Crystal	Symmetry	System	Theory	Result
sodium lutetium ruthenium hydride (NaLuRuH6)	F-43m	+2.25% shear, axes [110] and [001]	r²SCAN	mean NN distance 1.853 Å; min. Ru–1NN distance 1.691 Å; distance from Ru to its farthest first-shell neighbor 1.693 Å
chalcopyrite ZnGeAs2	I-42d	+3.6% equibiaxial strain in (001), other strain components zero	r²SCAN	mean NN distance 2.499 Å; min. Ge–1NN distance 2.492 Å; distance from Ge to its farthest first-shell neighbor 2.492 Å
V3Ga intermetallic	Pm-3n	keeping the Nb3Ga lattice	r²SCAN	mean NN distance 2.658 Å; V-site bond length averaged over the 14 nearest neighbours 3.000 Å
Hf2Ti2SSe7	P3m1	+2% biaxial strain in the (0001) plane, other dimensions held	r²SCAN+D3(BJ)	mean NN distance 2.606 Å; min. S–1NN distance 2.547 Å; distance from S to its farthest first-shell neighbor 2.547 Å
barium lutetium oxide (Ba3Lu4O9)	R32	+5.4% shear, axes [11-20] and [1-100]	r²SCAN	mean NN distance 2.262 Å; min. O–1NN distance 2.128 Å; distance from O to its farthest first-shell neighbor 2.386 Å
vulcanite CuTe	-	+4.5% equibiaxial strain in (001), other strain components zero	r²SCAN+D3(BJ)	mean NN distance 2.619 Å; min. Te–1NN distance 2.619 Å; distance from Te to its farthest first-shell neighbor 2.659 Å
Al4As3Sb	Pmm2	+1% equibiaxial strain in (001), other strain components zero	r²SCAN	mean NN distance 2.503 Å; min. Al–1NN distance 2.466 Å; distance from Al to its farthest first-shell neighbor 2.658 Å
Ca4AuCu intermetallic	I422	+2% equibiaxial strain in (001), other strain components zero	r²SCAN	mean NN distance 3.176 Å; min. Cu–1NN distance 3.176 Å; distance from Cu to its farthest first-shell neighbor 3.333 Å
LaSi2NbO8	I-4m2	keeping the YSi2NbO8 lattice	r²SCAN	mean NN distance 1.706 Å; La-site bond length averaged over the 8 nearest neighbours 2.341 Å
RuAgZn2	P4/mmm	on the lattice of RuCuZn2	r²SCAN	mean NN distance 2.574 Å; Ag-site bond length averaged over the 12 nearest neighbours 2.648 Å
RhIr2Al3 intermetallic	P4/mmm	keeping the RhNi2Al3 lattice	r²SCAN	mean NN distance 2.511 Å; Ir-site bond length averaged over the 8 nearest neighbours 2.525 Å
Al2PSb	P-4m2	+2% equibiaxial strain in (110), other strain components zero	r²SCAN	mean NN distance 2.511 Å; min. P–1NN distance 2.464 Å; distance from P to its farthest first-shell neighbor 2.464 Å
cesium nickel fluoride (Cs2NiF5)	P4/mmm	uniaxial [001] strain of -3.6%, laterally clamped	HSE06	mean NN distance 2.146 Å; min. Cs–1NN distance 3.062 Å; distance from Cs to its farthest first-shell neighbor 3.225 Å
hafnium germanide (Hf2Ge)	I4/mcm	uniaxial [110] strain of +1%, laterally clamped	r²SCAN	mean NN distance 2.771 Å; min. Hf–1NN distance 2.830 Å; distance from Hf to its farthest first-shell neighbor 3.571 Å
titanium nickel germanide (TiNiGe)	P-62m	keeping the TiPdGe lattice	r²SCAN	mean NN distance 2.568 Å; Ni-site bond length averaged over the 4 nearest neighbours 2.501 Å
AlGa2NAs2	Imm2	+2.25% uniaxial strain along [100], other dimensions held	r²SCAN	mean NN distance 2.240 Å; min. Al–1NN distance 2.053 Å; distance from Al to its farthest first-shell neighbor 2.053 Å
Zr2VAl3 intermetallic	R-3m	uniaxial [0001] strain of +2.4%, laterally clamped	r²SCAN	mean NN distance 2.815 Å; min. V–1NN distance 2.705 Å; distance from V to its farthest first-shell neighbor 2.705 Å
indium telluride (In4Te3)	R-3m	keeping the Bi4Te3 lattice	PBEsol	mean NN distance 3.125 Å; mean first-shell distance ⟨R⟩ for the In site 3.204 Å
BaSiO3	Pm-3m	keeping the SrSiO3 lattice	HSE06	mean NN distance 1.976 Å; Ba-site bond length averaged over the 12 nearest neighbours 2.580 Å
hafnium sulfide (HfS3)	P2_1/m	+3.6% shear, axes [100] and [010]	HSE06+D3	mean NN distance 2.312 Å; min. S–1NN distance 2.056 Å; distance from S to its farthest first-shell neighbor 2.696 Å
ZrRh2Li intermetallic	P4/mmm	+2.4% shear, axes [110] and [001]	r²SCAN	mean NN distance 2.681 Å; min. Zr–1NN distance 2.681 Å; distance from Zr to its farthest first-shell neighbor 2.945 Å
AuPd2 intermetallic	Immm	keeping the AuAg2 lattice	r²SCAN	mean NN distance 2.880 Å; Pd-site bond length averaged over the 12 nearest neighbours 2.906 Å
In2NAs	Pmc2_1	keeping the In2NP lattice	r²SCAN	mean NN distance 2.262 Å; As-site bond length averaged over the 4 nearest neighbours 2.566 Å
barium bismuth selenide (BaBi2Se4)	R-3m	keeping the BaBi2S4 lattice	r²SCAN+rVV10	mean NN distance 2.931 Å; mean first-shell distance ⟨R⟩ for the Se site 2.999 Å